DFT results

| crystal | symmetry | case | functional | remark | result |
|---|---|---|---|---|---|
| FeRh$_2$In | P4/mmm | at 12 GPa | HSE06 | - | average DOS within approximately ±0.2 eV of the Fermi level 0.177 states/eV per atom; spin polarization near the Fermi level 36.39 %; maximum atom-resolved spin moment 3.717 μ_B |
| TiZn | P4/nmm | - | HISS | doubtful | average DOS within approximately ±0.2 eV of the Fermi level 0.574 states/eV per atom; ⟨v$_F$⟩ 3.772 10⁵ m/s |